Computed values

| crystal | space group | case | functional | remark | ⁴⁷Ti QCC [MHz] |
|---|---|---|---|---|---|
| wurtzite AlN | P63mc | S on N's site next to Ti on Al's site, charge 0, spin 1, about C3v symmetry, nucleus: Ti with 4 N at 2.04 to 2.42 Å and 1 S at 2.35 Å, part of the defect and with the most spin | PBEsol on HSE06 geometries | not checked against measurements | 3.23 |
| tetragonal SrTiO3 | I4/mcm | Ni on Ti's site, charge -1, spin 1/2, about C1 symmetry, nucleus: Ti with 6 O at 1.84 to 2.04 Å, 3.88 Å from the atom with the most spin, mean of 2 alike | PBEsol on HSE06 geometries | not checked against measurements; some of the distortion may be the host's own | -15.2 |